Computed values

Within r2SCAN+U, Rb5GdMo4O16 (No. 10) is found to have a formation energy of a surface O vacancy of 4.40 eV.